First-principles data

[r²SCAN+D4] InGa2AlAs4 (Amm2, no. 38), ε_[100] = -3%, uniaxial: theoretical band gap = 0.69 eV